Simulation summary

Formula; Space group; Method; Result; experiment
KAg8Mn4Cl24; C2/m; r²SCAN+U+rVV10; "crystallographic density D_x 3.58 g cm⁻³; decomposition energy (negative if stable) 50 meV/atom; DOS at E_F 0.43 per eV per atom"; -
Be3Al4O9; Cm; DFT-PBE; "crystallographic density D_x 3.41 g cm⁻³; decomposition energy (negative if stable) 108 meV/atom; cohesive energy 6.11 eV per atom"; -
CuCrSe2; R3m; DFT (r2SCAN); "crystallographic density D_x 6.10 g cm⁻³; decomposition energy (negative if stable) 87 meV/atom; cohesive energy 3.64 eV per atom"; -
Rb₃Co₂O₅; Cm; r²SCAN+U; crystallographic density D_x 3.41 g cm⁻³; -
VCl₂; Pnnm; r²SCAN+rVV10; "crystallographic density D_x 3.31 g cm⁻³; cohesive energy 4.25 eV per atom"; "VCl2 (P-3m1): cohesive energy = 3.98 eV per atom (heats of formation); VCl2 (hexagonal, P-3m1): density = 3.09 g/cm³"
(C₃H₃N₃)₂(I₂); P-1; r²SCAN+D4; "crystallographic density D_x 2.32 g cm⁻³; decomposition energy (negative if stable) 312 meV/atom"; -
KAuSe; Cmcm; DFT-PBE; "crystallographic density D_x 5.37 g cm⁻³; decomposition energy (negative if stable) -40 meV/atom; cohesive energy 2.93 eV per atom"; -
Cs2AgO; C2/m; DFT (r2SCAN); "crystallographic density D_x 4.77 g cm⁻³; decomposition energy (negative if stable) 109 meV/atom; cohesive energy 2.50 eV per atom"; -
LaPt₄Cd; P4/mmm; DFT (r2SCAN); "crystallographic density D_x 15.69 g cm⁻³; decomposition energy (negative if stable) 186 meV/atom; cohesive energy 5.33 eV per atom; DOS at E_F 0.36 per eV per atom"; -
α-Ta₂C; -; r²SCAN+rVV10; "crystallographic density D_x 15.09 g cm⁻³; decomposition energy (negative if stable) -107 meV/atom; cohesive energy 8.84 eV per atom; DOS at E_F 0.21 per eV per atom"; "density = 15.1 g/cm³ (298 K); Ta2C (hexagonal): cohesive energy = 8.58 eV per atom (atomization energy from thermochemical data at 298 K)"
V₇Pd; Pm-3; DFT-PBE; "crystallographic density D_x 6.98 g cm⁻³; decomposition energy (negative if stable) -10 meV/atom; cohesive energy 5.25 eV per atom; DOS at E_F 1.44 per eV per atom"; -
Rb2AgF4; I4/mmm; DFT (r2SCAN); "crystallographic density D_x 4.43 g cm⁻³; decomposition energy (negative if stable) 4 meV/atom; cohesive energy 3.42 eV per atom"; -
SrCoMnThO₆; P-1; r²SCAN+U; "crystallographic density D_x 7.46 g cm⁻³; decomposition energy (negative if stable) 28 meV/atom"; -
K₂SiO₃; C2/m; r²SCAN+rVV10; "crystallographic density D_x 2.70 g cm⁻³; cohesive energy 5.08 eV per atom"; K2SiO3 (phase not stated): density = 2.27 g/cm³
ThRu₂P₂; I4/mmm; DFT (r2SCAN); "crystallographic density D_x 9.99 g cm⁻³; cohesive energy 6.14 eV per atom; DOS at E_F 0.488 per eV per atom"; -
Gd₃CuS₅; Cmc2₁; DFT-PBE; "crystallographic density D_x 6.15 g cm⁻³; decomposition energy (negative if stable) 40 meV/atom; cohesive energy 5.07 eV per atom; DOS at E_F 0.03 per eV per atom"; -